First-principles data

We ran LDA on a (100)-oriented surface of Nb$_{2}$W$_{2}$Mo (C2/m, monoclinic) (t$_{film}$ = 12.9 Å) and found that its surface energy is 3.13 J/m².
When a (11$\bar{2}$0)-oriented surface of CuZnSSe (P3m1, trigonal) (t$_{film}$ = 3.8 Å) is calculated with PBE, the surface energy is 0.32 J/m².
We ran PBE on a (110)-oriented surface of half-Heusler NbFeSb (t$_{film}$ = 4.2 Å) (remark: doubtful) and found that its surface energy is 1.80 J/m².
We ran PET-OMAD-S (machine-learned potential) on a (11$\bar{2}$0)-oriented surface of ordered Cd$_{0.5}$Hg$_{0.5}$S$_{0.5}$Te$_{0.5}$ (R3m, rhombohedral) (t$_{film}$ = 6.7 Å) and found that its surface energy is 0.21 J/m².
When a (110)-oriented surface of L10 NiCu (t$_{film}$ = 14.0 Å) is calculated with PBEsol, the surface energy is 2.30 J/m².
When a (100)-oriented surface of ordered Zr$_{0.5}$Ti$_{0.5}$Si (Pmn2$_{1}$, orthorhombic) (t$_{film}$ = 7.5 Å) is calculated with MACE-MPA-0 (machine-learned potential), the surface energy is 1.87 J/m².
We ran EAM (force field) on a (100)-oriented surface of TiCu (Pnma, orthorhombic) (t$_{film}$ = 5.2 Å) and found that its surface energy is 1.63 J/m².
When the (010) surface of IrTe2 (C2/m) (8.0 Å film) is calculated with PBE (remark: doubtful: it includes the strain energy of another functional's geometry), the surface energy is 0.98 J/m².
When a (001)-oriented surface of CoWP (Pnma, orthorhombic) (t$_{film}$ = 13.4 Å) is calculated with PET-OMat-S (machine-learned potential), the surface energy is 2.31 J/m².
When a (010)-oriented surface of pyrite PdSe$_{2}$ (t$_{film}$ = 9.4 Å) is calculated with PBE (remark: doubtful: it includes the strain energy of another functional's geometry), the surface energy is 0.10 J/m².
When a (100)-oriented surface of IrCoGeSi (P2$_{1}$, monoclinic) (t$_{film}$ = 4.6 Å) is calculated with PET-OMat-S (machine-learned potential), the surface energy is 1.26 J/m².
We ran r2SCAN on the (10-10) surface of AlGa2N3 (P-3m1) (10.3 Å film) (remark: doubtful: it includes the strain energy of another functional's geometry) and found that its surface energy is 3.35 J/m².
When a (001)-oriented surface of Nb$_{2}$W$_{5}$ (C2/m, monoclinic) (t$_{film}$ = 15.7 Å) is calculated with r2SCAN (remark: doubtful: it includes the strain energy of another functional's geometry), the surface energy is 3.54 J/m².
We ran MACE-MPA-0 (machine-learned potential) on a (10$\bar{1}$0)-oriented surface of TiCrAlC (P$\bar{3}$m1, trigonal) (t$_{film}$ = 12.8 Å) and found that its surface energy is 2.66 J/m².
When a (110)-oriented surface of ZrGeTe$_{4}$ (Cmc2$_{1}$, orthorhombic) (t$_{film}$ = 7.7 Å) is calculated with PBE, the surface energy is 0.49 J/m².
We ran LDA on a (001)-oriented surface of Ir$_{2}$SbAsS$_{2}$ (P2$_{1}$, monoclinic) (t$_{film}$ = 5.9 Å) (remark: doubtful: it includes the strain energy of another functional's geometry) and found that its surface energy is 1.41 J/m².
We ran PBE on the (100) surface of BaSrHfZrO6 (I-4) (5.9 Å film) and found that its surface energy is 0.91 J/m².
We ran SevenNet-l3i5 (machine-learned potential) on the (110) surface of Ni2HgSi (P4/mmm) (12.1 Å film) and found that its surface energy is 0.53 J/m².
In experiments on Sn (I41/amd), the mean surface energy is 0.69 J/m². We ran LDA on a (111)-oriented surface of fcc Sn (t$_{film}$ = 10.9 Å) (remark: doubtful: it includes the strain energy of another functional's geometry) and found that its surface energy is 0.47 J/m².
We ran PET-MAD-S 1.6 (machine-learned potential) on the (10-10) surface of wurtzite MgSe (P63mc) (7.3 Å film) and found that its surface energy is 0.48 J/m².
When a (110)-oriented surface of ZnCl$_{2}$ (I$\bar{4}$2d, tetragonal) (t$_{film}$ = 10.3 Å) is calculated with AM05, the surface energy is 0.25 J/m².
We ran PBEsol+D3 on a (11$\bar{2}$0)-oriented surface of GeSi$_{3}$C$_{3}$Sn (P3m1, trigonal) (t$_{film}$ = 8.5 Å) (remark: doubtful: it includes the strain energy of another functional's geometry) and found that its surface energy is 1.33 J/m².
When a (001)-oriented surface of rocksalt LaSe (t$_{film}$ = 15.3 Å) is calculated with PET-OMAD-S (machine-learned potential), the surface energy is 0.46 J/m².
We ran EAM (force field) on the (100) surface of Pd2Au3 (C2/m) (4.0 Å film) and found that its surface energy is 1.31 J/m².
We ran PW91 on a (110)-oriented surface of ordered MnGa$_{0.5}$Al$_{0.5}$ (Pmmm, orthorhombic) (t$_{film}$ = 8.7 Å) (remark: doubtful: it includes the strain energy of another functional's geometry) and found that its surface energy is 1.52 J/m².
We ran PBEsol on the (100) surface of CoNi2Si6 (I4/mmm) (5.7 Å film) and found that its surface energy is 1.76 J/m².
We ran LAK on a (11$\bar{2}$0)-oriented surface of Mg$_{2}$AsI (R3m, rhombohedral) (t$_{film}$ = 4.4 Å) (remark: doubtful: it includes the strain energy of another functional's geometry) and found that its surface energy is 0.33 J/m².
When a (100)-oriented surface of Cu3Ti-type Cu$_{3}$Sn (t$_{film}$ = 8.4 Å) is calculated with PET-OMat-S (machine-learned potential), the surface energy is 0.96 J/m².
When a (100)-oriented surface of anti-Ruddlesden–Popper Ca$_{4}$Bi$_{2}$O (t$_{film}$ = 9.4 Å) is calculated with SevenNet-0 (machine-learned potential), the surface energy is 0.53 J/m².
When a (100)-oriented surface of Mo$_{2}$Ga$_{5}$ (P4/mbm, tetragonal) (t$_{film}$ = 13.7 Å) is calculated with PBEsol (remark: doubtful: it includes the strain energy of another functional's geometry), the surface energy is 1.69 J/m².
When a (100)-oriented surface of orthorhombic NiSi (Pnma, orthorhombic) (t$_{film}$ = 7.8 Å) is calculated with PET-OMat-S (machine-learned potential), the surface energy is 1.98 J/m².
We ran MACE-MPA-0 (machine-learned potential) on the (010) surface of La2GaAl2As (Imm2) (8.7 Å film) and found that its surface energy is 0.84 J/m².